Simulation summary

BeAl2O4 (P21/m) / DFT-PBE / transverse speed of sound in a polycrystal 4.806 km/s / elastic Debye temperature 729.5 K; vs observed: BeAl2O4 (olivine, Pnma): transverse speed of sound 6.529 km/s (298 K, Hill average from single-crystal constants, ultrasonic pulse), Debye temperature 1072.1 K (298 K, from elastic constants, ultrasonic pulse)
rhombohedral In₂S₃ (No. 166), 2D sheet, 3 layers / revPBE+D3 / ionization energy 6.53 eV
ordered InTe₀.₅Se₀.₂₅S₀.₂₅, 2D sheet / DFT (r2SCAN) / electron affinity 4.18 eV
orthorhombic Si₂N₂O(010) (No. 36), 11.1 Å film / DFT-PBE / ionization energy 6.57 eV
2H-BaCoO₃ / DFT-PBEsol / net moment 0.20 μB/atom
tetragonal Sr₅Si₂Se (No. 123), point defect La_Sr (4-fold site), 10% La / DFT-PBEsol / density of states within about 0.4 eV of the Fermi level 0.524 states/eV per atom
fcc Ni(001), 8.8 Å film / DFT-PBE / net moment 0.67 μB/atom
Ti3C2Si (P63/mmc), N substituting for C, 1 in 16 / MACE-MPA-0 (machine-learned potential) / substitution energy -1.77 eV
trigonal SnSi₅C₆ (No. 156), point defect Ga_Si (site 2 of 5), 1 in 20 / DFT-PBEsol / lattice constant a 3.167 Å / lattice constant c 15.67 Å / change in volume per atom 0.758 %
hexagonal Ca₂Sn (No. 194) / DFT-PBE / calculated band gap 0.00 eV; vs observed: Ca2Sn (Pnma): band gap 0.9 eV (298 K)
orthorhombic HfSnS₄ (No. 74), point defect Br_S (next to 2 Hf and 1 Sn), 1 in 16 / PET-OMat-S+D3(BJ) (machine-learned potential) / substitution energy -0.71 eV
rhombohedral GaBAs₂ (No. 160), point defect Cd_Ga, 1 in 7 / DFT-PBEsol (remark: doubtful) / substitution energy 1.11 eV
AlB2-type MgB₂, point defect Al_B, 1 in 16 / DFT (LDA) / lattice constant a 3.104 Å / lattice constant c 3.552 Å / mean distance from the doped site to its 3 nearest neighbours 2.035 Å / change in volume per atom 7.098 %
trigonal AlBN₂(112̄0) (No. 156), 7.1 Å film / PW91 (remark: doubtful: it includes the strain energy of another functional's geometry) / surface energy 1.05 J/m2
rock-salt MgS / HSE06@PBE / calculated band gap 3.90 eV
hexagonal CaAgP (No. 189), point defect Caᵢ⁰, 27-atom cell / DFT-PBE / largest shift of a host atom 1.410 Å
CsCl-type AlRu(110), 8.5 Å film / DFT-PBE / work function 4.69 eV
ordered Sb₂Se₁.₅Te₀.₂₅S₁.₂₅, 2D sheet / DFT (LDA) / energy of formation -0.22 eV/atom
TaC, (001) film, about 11 Å thick, with Nb for the outermost Ta / DFT (r2SCAN) / work function 3.54 eV
orthorhombic Pt₃Au₂Ag(010) (No. 38), 5.5 Å film / PET-OMAD-S (machine-learned potential) / surface energy 1.46 J/m2
cubic Cd₇Ag (No. 225) / PET-OMat-S (machine-learned potential) / volume 21.8 Å³/atom
CsCl-type LaZn (Pm-3m), (110) surface, 5.3 Å film / DFT-PBE / surface energy 0.82 J/m2
LiAuSn2 (P-3m1), (10-10) surface, 15.0 Å film / DFT (r2SCAN) / density of states within about 0.2 eV of the Fermi level 0.414 states/eV per atom
trigonal PtSb₂(112̄0) (No. 164), 7.9 Å film / DFT-PBE / density of states within about 0.2 eV of the Fermi level 0.637 states/eV per atom